{"formula": "Zr4In5Ga2", "sg": "#10", "xc": "r2SCAN", "resistivity times mean free path along worst axis [×10⁻¹⁶ Ω m²]": 49.5}
{"formula": "Sc4FePt3", "sg": "#123", "xc": "r2SCAN", "resistivity times mean free path along worst axis [×10⁻¹⁶ Ω m²]": 17.6, "spin polarisation of current [%]": 29}
{"formula": "MgPtAl4", "sg": "#63", "xc": "r2SCAN", "resistivity times mean free path along worst axis [×10⁻¹⁶ Ω m²]": 21.6}
{"formula": "NiMn2Se4", "sg": "C2/m", "xc": "r2SCAN", "resistivity times mean free path along worst axis [×10⁻¹⁶ Ω m²]": 32.3, "spin polarisation of current [%]": 98}
{"formula": "Mg3Pd3Ga8", "sg": "Immm", "xc": "r2SCAN", "resistivity times mean free path along worst axis [×10⁻¹⁶ Ω m²]": 23.0}
{"formula": "Y6Mg5In", "sg": "#65", "xc": "r2SCAN", "resistivity times mean free path along worst axis [×10⁻¹⁶ Ω m²]": 21.3}
{"formula": "TiTaAlC", "sg": "#186", "xc": "r2SCAN", "resistivity times mean free path along worst axis [×10⁻¹⁶ Ω m²]": 18.6}
{"formula": "Sr2Cu2Ga3", "sg": "#12", "xc": "r2SCAN", "resistivity times mean free path along worst axis [×10⁻¹⁶ Ω m²]": 61.9}
{"formula": "MnCu4Ga", "sg": "#65", "xc": "r2SCAN", "resistivity times mean free path along worst axis [×10⁻¹⁶ Ω m²]": 12.1, "spin polarisation of current [%]": 52}
{"formula": "Sr2Rh3Ga", "sg": "R-3m", "xc": "r2SCAN", "resistivity times mean free path along worst axis [×10⁻¹⁶ Ω m²]": 18.5}
{"formula": "MgRh2Si2", "sg": "#139", "xc": "r2SCAN", "resistivity times mean free path along worst axis [×10⁻¹⁶ Ω m²]": 15.6}
{"formula": "Ca3Mg2Zn7", "sg": "#166", "xc": "r2SCAN", "resistivity times mean free path along worst axis [×10⁻¹⁶ Ω m²]": 13.3}
{"formula": "Y3Mg2RhIr2Sn", "sg": "Amm2", "xc": "r2SCAN", "resistivity times mean free path along worst axis [×10⁻¹⁶ Ω m²]": 36.7}
{"formula": "HfZr3Si2", "sg": "#42", "xc": "r2SCAN", "resistivity times mean free path along worst axis [×10⁻¹⁶ Ω m²]": 30.0}
{"formula": "Ti4Mo3Cu", "sg": "#47", "xc": "r2SCAN", "resistivity times mean free path along worst axis [×10⁻¹⁶ Ω m²]": 14.9}
{"formula": "Sc2RuZn2", "sg": "#139", "xc": "r2SCAN", "resistivity times mean free path along worst axis [×10⁻¹⁶ Ω m²]": 26.1}
{"formula": "Sr2Cu5Ge3", "sg": "Ibam", "xc": "r2SCAN", "resistivity times mean free path along worst axis [×10⁻¹⁶ Ω m²]": 26.4}
{"formula": "Mg2PtGa", "sg": "#194", "xc": "r2SCAN", "resistivity times mean free path along worst axis [×10⁻¹⁶ Ω m²]": 35.2}
{"formula": "LiY2AlO", "sg": "#123", "xc": "r2SCAN", "resistivity times mean free path along worst axis [×10⁻¹⁶ Ω m²]": 76.0}
{"formula": "Tl3NiCl6", "sg": "#14", "xc": "r²SCAN+U+rVV10", "resistivity times mean free path along worst axis [×10⁻¹⁶ Ω m²]": 172, "spin polarisation of current [%]": 19}
{"formula": "TlBa6I5", "sg": "#12", "xc": "r²SCAN+rVV10", "resistivity times mean free path along worst axis [×10⁻¹⁶ Ω m²]": 46.1}
{"formula": "MgMoNi14", "sg": "#123", "xc": "r2SCAN", "resistivity times mean free path along worst axis [×10⁻¹⁶ Ω m²]": 21.9, "spin polarisation of current [%]": 30}
{"formula": "CaAu4Zn2Al", "sg": "#166", "xc": "r2SCAN", "resistivity times mean free path along worst axis [×10⁻¹⁶ Ω m²]": 17.4}
{"formula": "Sr2NiIrAl4", "sg": "#38", "xc": "r2SCAN", "resistivity times mean free path along worst axis [×10⁻¹⁶ Ω m²]": 28.3}